We ran RPBE-D3//r²SCAN+rVV10 on MeSO3H adsorbed on amorphous SiO2 with 4.1 Si-CH3 per nm² (undissociated, 0.69 molecules/nm²) (remark: not checked against measurements; one small patch, and a learned potential made the glass) and found that its adsorption energy (negative if bound) is -0.72 eV.